First-principles data

1. BiSbTe3 in R3m, free-standing 2D crystal, 1 layer: PBE+D3 calculated E_gap 0.76 eV
2. Hf6ZrC7 in R-3m, Sc(Hf) (site 2 of 3), 5.56% Sc: DFT (PBE) electronic DOS in a window of about ±0.4 eV centered on the Fermi energy 0.161 states/eV per atom
3. AgCoO2 (11-20) in R-3m, 8.5 Å film: r²SCAN0 (remark: doubtful: the step to a band edge, which was taken from another method's bands, may not hold here) conduction band minimum below the vacuum level 3.12 eV
4. TiTaO4 in I41md: DFT (PBE) electronic DOS in a window of about ±0.4 eV centered on the Fermi energy 0.451 states/eV per atom, spin polarization near the Fermi level 64.35 %, largest atomic spin magnetic moment 0.534 Bohr magnetons
5. Fe3Pt2Pd3Ni4 in P2/m: PET-OMat-S (machine-learned potential) Hill-averaged shear modulus GH 79.23 GPa, aggregate Young's modulus Y (VRH) 202.2 GPa
6. HfTiN2 (110) in P4/mmm, 8.8 Å film: DFT (PBE) nearest-neighbor distance averaged over all atoms 2.109 Å, film thickness t from the outermost nuclear positions 6.750 Å, shortest nearest-neighbor distance 1.993 Å
7. vacancy-ordered double perovskite Rb2PdCl6: PBEsol+SOC calculated E_gap 1.18 eV
8. NaBiS2 (11-20) in R-3m, 6.0 Å film: DFT (PBE) conduction band minimum below the vacuum level 3.94 eV
9. Zn2SeTe in P3m1, P(Se) (site 2 of 3), 1 in 9: DFT (PBE) lattice parameter a 4.181 Å, c-axis length 20.86 Å, doped-site bond distance d_avg, averaged over the 4 nearest neighbours 2.346 Å, change in average atomic volume -0.873 %
10. InSbSTe2 in R3m: PET-OMat-S+D3(BJ) (machine-learned potential) (remark: doubtful: the cell is unstable against strain in DFT) compression modulus 40 GPa
11. Mn3Pt (0001) in P63/mmc, 5.9 Å film: DFT-LDA (remark: doubtful) E_surf 3.28 J m-2
12. HfTaS2Se2 in P2/m, free-standing 2D crystal, 1 layer: DFT-LDA (remark: doubtful: it includes the strain energy of another functional's geometry) formation energy from the elements -1.21 eV atom⁻¹